Computed values

Compound  Case  Functional  Remark  Electron-impact ionisation rate coefficient for Maxwellian electrons at kT = 2 eV [m³/s]  Electron-impact ionisation rate coefficient for Maxwellian electrons at kT = 3 eV [m³/s]  Electron-impact ionisation rate coefficient for Maxwellian electrons at kT = 5 eV [m³/s]  Electron-impact ionisation rate coefficient for Maxwellian electrons at kT = 10 eV [m³/s]
gaseous GaFCl  name: chlorofluorogallium  binary-encounter-Bethe (BEB) theory on Hartree-Fock orbitals with an ωB97M-V threshold  not checked against measurements  1.2e-16  1.1e-15  7.5e-15  4.2e-14
gaseous SbH2Et  name: ethyldihydridoantimony  binary-encounter-Bethe (BEB) theory on Hartree-Fock orbitals with an ωB97M-V threshold  not checked against measurements  4.6e-16  3.2e-15  1.9e-14  8.7e-14
gaseous RhO  name: rhodium monoxide  binary-encounter-Bethe (BEB) theory on Hartree-Fock orbitals with an ωB97M-V threshold  not checked against measurements; Hartree-Fock's electronic state may differ from DFT's  2.9e-16  2.1e-15  1.2e-14  5.5e-14
gaseous Mo(NtBu)H  name: (tert-butylimido)hydridomolybdenum  binary-encounter-Bethe (BEB) theory on Hartree-Fock orbitals with an ωB97M-V threshold  not checked against measurements; Hartree-Fock's electronic state may differ from DFT's  7e-16  4.6e-15  2.6e-14  1.3e-13
gaseous Co(O2CH)  name: (formato)cobalt  binary-encounter-Bethe (BEB) theory on Hartree-Fock orbitals with an ωB97M-V threshold  not checked against measurements; Hartree-Fock's electronic state may differ from DFT's  3.8e-16  2.1e-15  1e-14  4.8e-14
gaseous Au(PH3)  name: (phosphine)gold  binary-encounter-Bethe (BEB) theory on Hartree-Fock orbitals with an ωB97M-V threshold  not checked against measurements; Hartree-Fock's electronic state may differ from DFT's  1.1e-15  5.3e-15  2.3e-14  9.2e-14
gaseous Ru(iPrCp)  name: (isopropylcyclopentadienyl)ruthenium  binary-encounter-Bethe (BEB) theory on Hartree-Fock orbitals with an ωB97M-V threshold  not checked against measurements; Hartree-Fock's electronic state may differ from DFT's  2e-15  9.8e-15  4.6e-14  2e-13
gaseous ZrCl4(PMe3)  name: tetrachloro(trimethylphosphine)zirconium  binary-encounter-Bethe (BEB) theory on Hartree-Fock orbitals with an ωB97M-V threshold  not checked against measurements; Hartree-Fock's electronic state may differ from DFT's  4.6e-16  4.4e-15  3.2e-14  1.8e-13
gaseous Ti(NH2)(NMe2)  name: amido(dimethylamido)titanium  binary-encounter-Bethe (BEB) theory on Hartree-Fock orbitals with an ωB97M-V threshold  not checked against measurements; Hartree-Fock's electronic state may differ from DFT's; a structure keeps a stray imaginary mode  1.1e-15  5.4e-15  2.6e-14  1.1e-13
gaseous VS  name: vanadium monosulfide  binary-encounter-Bethe (BEB) theory on Hartree-Fock orbitals with an ωB97M-V threshold  not checked against measurements; its ionization threshold is unsure; Hartree-Fock's electronic state may differ from DFT's  1e-15  5.7e-15  2.5e-14  9.2e-14
gaseous Si(NH2)(NMe2)2  name: amidobis(dimethylamido)silicon  binary-encounter-Bethe (BEB) theory on Hartree-Fock orbitals with an ωB97M-V threshold  not checked against measurements  1.2e-15  6.2e-15  3.2e-14  1.5e-13
gaseous Sn(OEt)  name: ethoxotin  binary-encounter-Bethe (BEB) theory on Hartree-Fock orbitals with an ωB97M-V threshold  not checked against measurements  1.2e-15  5.4e-15  2.3e-14  9.4e-14
gaseous WO2H2  name: dihydridodioxotungsten  binary-encounter-Bethe (BEB) theory on Hartree-Fock orbitals with an ωB97M-V threshold  not checked against measurements; Hartree-Fock's electronic state may differ from DFT's  5.8e-17  7.1e-16  6.4e-15  4.1e-14
gaseous SiCl2(SMe)  name: dichloro(methanethiolato)silicon  binary-encounter-Bethe (BEB) theory on Hartree-Fock orbitals with an ωB97M-V threshold  not checked against measurements  4.8e-16  3.5e-15  2.2e-14  1.1e-13
gaseous Hf(OMe)4(CO)  name: carbonyltetramethoxohafnium  binary-encounter-Bethe (BEB) theory on Hartree-Fock orbitals with an ωB97M-V threshold  not checked against measurements; Hartree-Fock's electronic state may differ from DFT's  4.7e-16  3.8e-15  2.6e-14  1.4e-13
gaseous ScOBr  name: bromooxoscandium  binary-encounter-Bethe (BEB) theory on Hartree-Fock orbitals with an ωB97M-V threshold  not checked against measurements; Hartree-Fock's electronic state may differ from DFT's  3.3e-16  2.7e-15  1.6e-14  7.5e-14